Calculated properties

Mg on the Cu site at the (112)[1-10] symmetric tilt grain boundary in θ-CuAl2, one solute atom per 0.83 nm²; RPBE (remark: not checked against measurements; the fracture surfaces are metastable); Rice-Wang strengthening energy per solute atom (positive = strengthening, negative = embrittling), solute in its most stable site on either fracture surface -0.47 eV
antiferrodistortive TiSrO3, point defect Rh(Ti), net spin 2 μB at charge +1 and 1 μB at charge 0; DD-r²SCAN + one-dimensional multiphonon theory with HSE06 coupling (remark: depends on the cell's size; may include a distortion of the host itself; from an extrapolated curve; near or past the s-wave limit, so it only shows fast capture; such values missed their lab check badly, and real capture can be far faster); direct multiphonon hole capture cross-section at room temperature, charge state 0 1.3e-14 cm²